Simulation summary

Compound & Symmetry & Case & measured & Functional & Remark & Result \\
\hline
SrMgO2 & No. 63 & - & - & LDA+U & - & hole mass (harmonic mean over directions) 1.161 m_e \\
TaNb2Cr2N5 & No. 44 & pressure: 5 GPa & - & PBEsol & - & net magnetic moment 0.45 μB/atom \\
PbZnSe2 & No. 123 & - & - & PET-OMat-S (machine-learned potential) & - & lowest optical phonon at the zone centre (negative if imaginary) -103.5 cm⁻¹ \\
PbO2 & Pnma & +1% uniaxial strain along [010] & unstrained PbO2 (P42/mnm): density = 9640 kg/m³ (298 K) & r²SCAN & - & lattice constant a 8.041 Å; lattice constant b 3.557 Å; lattice constant c 5.644 Å; density 9.843 g/cm³; mean distance to the nearest neighbour 2.217 Å; shortest distance from Pb to its first shell of neighbours 2.214 Å \\
UCoGa & No. 189 & - & - & r²SCAN & doubtful & bulk modulus 123 GPa \\
Sr2Ag2CoO2Se2 & No. 139 & - & - & MACE-MPA-0 (machine-learned potential) & - & shear modulus (Hill average) 27.32 GPa; Young's modulus (Hill average) 69.55 GPa; elastic constant C11 95.38 GPa; elastic constant C12 54.93 GPa; elastic constant C13 30.70 GPa; elastic constant C33 59.87 GPa \\
Zr2IrPd3Si4 & P-4m2 & - & - & LDA & - & density of states within about 0.2 eV of the Fermi level 0.282 states/eV per atom \\
Mn3P & No. 82 & -0.8% [001] uniaxial strain & - & PBEsol & - & net magnetic moment 0.22 μB/atom \\
Hf2In2C & No. 166 & (0001)-plane biaxial strain: +3%, cell clamped out of plane & - & HSE12s & - & computed band gap 0.00 eV \\
CsDyO2 & No. 166 & - & - & HSE06 & - & net magnetic moment 1.25 μB/atom \\
Li2VF6 & P-31m & - & - & LDA+U & - & volume 9.5 Å³/atom \\
Cs2Te3 & No. 36 & +2% axial strain along [100] at fixed cross-section & - & r²SCAN & - & mean electron effective mass 0.42 m_e \\
Pb5Sn2S7 & C2/m & at 2 GPa & - & mTASK & - & onset of strong absorption (10 per μm) 2.026 eV; reflectance at 589 nm 39.75 %; refractive index at 589 nm 4.319; extinction coefficient at 589 nm 0.620; refractive index at 193 nm 0.982; extinction coefficient at 193 nm 2.145 \\
YRu & No. 221 & - & - & r2SCAN+D3(BJ)-ATM & - & formation energy -0.31 eV/atom \\
Ca2Rh3Pt & No. 166 & - & - & PBEsol & - & formation energy -0.54 eV/atom \\
β-molybdenum ditelluride & - & - & - & PBEsol+DMFT & - & largest lasting moment of a d shell in the paramagnet 0.083 μB; largest instantaneous moment of a d shell 1.753 μB; mass enhancement of the quasiparticles 1.064 \\